First-principles data

In_Ti substitutional defect in amorphous TiN (mean over sites) was studied in RPBE on r2SCAN geometries (remark: not checked against measurements; a learned potential made the glass; some hops end in hardly any well; sites were chosen for an easy hop of the host's atom), where its energy barrier for hopping into an adjacent Ti vacancy equals 0.41 eV and its difference in vacancy-mediated diffusion activation energy from Ti self-diffusion, taken as barrier difference less vacancy binding energy equals -0.94 eV.
Within r2SCAN+rVV10, ZnEt2 adsorbed on Ru(0001), with a full layer of H in fcc hollows (coverage 0.63 per nm², intact) is found to have a total Bader charge summed over the adsorbate atoms, net of nuclear charge of -0.01 e and a work function change upon adsorption of -0.08 eV.
Within ωB97M-V/C-PCM//B3LYP-D4, the aqueous cleavage of the Si-Si bond of SiH3-SiH3 (a cluster model of silicon) by OH⁻ (3 further explicit waters, etchant at 1 mol/L, associative path) (remark: this method missed its lab check) is found to have a Gibbs energy of activation at 25 °C taken as the largest increase from the reactants or any preceding minimum of 43.5 kJ/mol and a log10 of the Eyring rate constant per bond (s⁻¹) at 25 °C and 1 M etchant of 5.2.
AlCl₃* → AlCl₂* + Cl* on the Al-terminated RuAl(100) surface was studied in r2SCAN+rVV10//rev-vdW-DF2 (remark: the same calculation in rev-vdW-DF2 missed its lab check; no saddle was found on the path), where its activation energy along the proposed path, from the adsorbed reactant equals 0.69 eV and its peak energy of the proposed reaction pathway with respect to the gaseous reactant equals -1.97 eV.
An In atom (neighbours O at 2.01, 2.05, 2.10 and 2.18 Å; nearest metal In at 3.25 Å; 2.27 Å from the defect) at an O vacancy (charge +1; the missing O was bonded to 4 In; nearest metals In at 2.2 Å, In at 2.3 Å, In at 2.3 Å, In at 2.4 Å and In at 3.6 Å) in amorphous indium-gallium oxide (3:1 In:Ga) was studied in HSE06 on r2SCAN geometries (remark: not checked against measurements; a learned potential made the glass; it may ionize in a larger cell; this method's Ga and In couplings were 30 to 70% too small in two measured radicals; the isotropic part lacks core polarization; this form is never the stable one in HSE06), where its isotropic hyperfine parameter a for In-115 equals 454 MHz, its principal hyperfine parameter A_ii of ¹¹⁵In (smallest in magnitude) equals 432 MHz, its ¹¹⁵In hyperfine interaction along the principal axis of second-strongest coupling equals 435 MHz and its largest-magnitude eigenvalue of the In-115 hyperfine matrix equals 496 MHz.
Within HSE06 ΔSCF on r2SCAN geometries, Sn_Ga–F_N in wurtzite gallium nitride (charge +1, atom: F with 3 Ga at 2.01 to 2.08 Å and 2 N at 2.56 Å, part of the defect) (remark: such values missed their lab check, which had only other elements) is found to have a F 1s core-level shift with respect to F_N in the +2 charge state of -1.39 eV.
Within LAK, the oxygen vacancy in an orthorhombic Hf₀.₅Zr₀.₅O₂ capacitor with TiN(111) electrodes and 5.6 additional oxygen atoms per nm² (6.3 Å from the electrode's outer plane at interface 1, in the orthorhombic Hf0.5Zr0.5O2, at a site bonded to 2 Hf + 2 Zr, 6.3×10¹³ per cm²) (remark: one site in one model; not checked against measurements) is found to have a formation energy with E_F at the electrode Fermi level, relative to O₂ molecules of 5.87 eV, an energy cost of moving oxygen from this site to an interstitial site deep in the electrode (negative when favourable) of 7.34 eV, a reaction energy for O scavenging from this site by an existing N vacancy in the electrode (negative = exothermic) of 1.03 eV and a ΔE_seg of O from this site to the nearer interface (negative = favourable) of 1.33 eV.
Within r2SCAN + T-matrix and Boltzmann transport, a Zr_Hf center in baddeleyite-type hafnium oxide (neutral, 1e20 defects/cm³, averaged over directions) (remark: this method missed its lab check; the host's anharmonic force constants fit less well than usual) is found to have a suppression of the phonon thermal conductivity at 300 K of 3.4 % and an additional thermal resistivity at 300 K of 2.7 m K/kW.
Within PBE0-D3(BJ)/SMD//B3LYP-D4, the aqueous cleavage of the Si-N bond of Si(SiH3)(NH2)2-NHSiH3 (a cluster model of silicon-rich nitride) by OH⁻ (3 further explicit waters, etchant at 1 mol/L, associative path) (remark: this method missed its lab check; the change with temperature is unreliable; ωB97M-V's Si-N barriers are far below those from measured etch rates) is found to have a log10 of the Eyring rate constant per bond (s⁻¹) at 80 °C and 1 M etchant of 3.3.
Within PBEsol (partly with r2SCAN force constants) + T-matrix and Boltzmann transport, Ge on C's site in C (Fd-3m) (neutral) (remark: the same calculation in r2SCAN missed its lab check) is found to have a defect concentration at which κ_latt(300 K) is 10% below its defect-free value of 1.4e+18 cm⁻³ and a defect concentration at which κ_latt(300 K) is 50% below its defect-free value of 2.3e+19 cm⁻³.
the gas-phase protolysis MoCp(CO)2(NO) + HCOOH → Mo(HCOO)(CO)2(NO) + CpH was studied in ωB97M-V//ωB97X-D3(BJ) (remark: this method missed its lab check on activation energies), where its singlet TS enthalpy relative to isolated reactants (T = 298 K) equals 131.4 kJ/mol.
Within HSE06 on r2SCAN+rVV10 geometries, wurtzite GaN co-doped with Mg (8.33% of cation sites) and Nb (4.17% of cation sites) (stress-free, one quasi-random Ga42Mg4Nb2N48 cell) (remark: this method missed its lab check) is found to have a theoretical bandgap energy (counting any defect levels) of 3.19 eV.
Within ωB97M-V//ωB97X-D3(BJ), dissociative electron ionisation of isolated Mo(CO)₄(OH₂) (products: Mo(CO)₄, H₂O⁺, 2 e⁻) (remark: not checked against measurements) is found to have a reaction threshold energy from thermochemistry at 0 K of 13.37 eV.
A Ga atom (bonded to 4 O at 1.81 to 1.89 Å) (the 4th highest in coupling of 4 such) in underdense amorphous InGaZnO₄ of density 4.75 g/cm³ (defect-free, quenched sample 8) was studied in r2SCAN with semicore states (remark: such values missed their lab check; a learned potential made the glass), where its C_Q (e²qQ/h) of ⁷¹Ga equals -15.2 MHz.
Within DFT-r2SCAN, interstitially incorporated Ru in amorphous HfAl₂O₅ (charge 0, mean over cells' lowest sites) (remark: this method missed its lab check; a learned potential made the glass) is found to have a separation of the ruthenium atom from its closest neighbor of 2.01 Å.
A Ca_C center in beta-silicon carbide (charge +3, 1 unpaired electron, Ca relaxed off the site, no free-carrier scattering, 1e20 defects/cm³, 300 K, relaxation-time approximation) was studied in PBEsol (partly with r2SCAN force constants) + T-matrix and Boltzmann transport (remark: the same calculation in r2SCAN missed its lab check on dopants that give free carriers; the defect's scattering is probably a little low; leaves out scattering by the defect's spin or reorientation; may not be converged in the phonon mesh; from a small supercell, whose images affect the defect strongly), where its frequency below which phonons contribute 50% of κ_L equals 1.8 THz and its phonon mean-free-path threshold below which 50% of heat conduction occurs equals 3100 nm.